Computed values

AlN2Sc in R3m, +2% (0001) biaxial strain / PET-OMAD-S (machine-learned potential) / volume 12.7 Å^3/atom